Simulation summary

Within rev-vdW-DF2, (CH3)2NNH2 adsorbed on Ru(0001) precovered with 1.3 dmbd per nm² (1.59 nm² cell, dmbd: 2,3-dimethylbutadiene) (remark: this method missed its lab check on clean surfaces; the clean surface's cell may differ in width) is found to have an adsorption energy difference from the bare surface (positive if weaker) of 0.34 eV. Within r²SCAN+rVV10//rev-vdW-DF2, HI on Cl-precovered Mo(110) (8.9 Cl/nm²) (simulation cell of 1.12 nm² in the surface plane) (remark: the same calculation in rev-vdW-DF2 missed its lab check on clean surfaces; an adsorbed state may be short-lived; it binds differently on the clean surface) is found to have an adsorption energy difference from the bare surface (positive if weaker) of 0.77 eV.